r²SCAN+U run on Ag5CuF8 (Cm) finished: mean atomic volume = 13.7 A^3/atom